DFT results

HfMo2O8, neutral v_{Mo} center in a sheet, 33-atom cell, μi = μi(pure element) by DFT (PBEsol) -> formation energy 11.70 eV
orthorhombic In7N2PAs4 in Imm2, neutral v_{As} center (site 4 of 4), 28-atom cell, μi = μi(pure element) by r2SCAN+rVV10 (remark: doubtful: it includes the strain energy of another functional's geometry) -> formation energy 2.20 eV
tetragonal SrScSb in P4/nmm, neutral v_{Sr} center, 24-atom cell, μi = μi(pure element) by hybrid DFT (HSE06) (remark: doubtful: it includes the strain energy of another functional's geometry) -> formation energy 1.69 eV
Pt3Ni5 in Cmmm, neutral Pt vacancy (next to 10 Ni and 2 Pt), 32-atom cell, Pt-rich by DFT (r2SCAN) -> formation energy 1.79 eV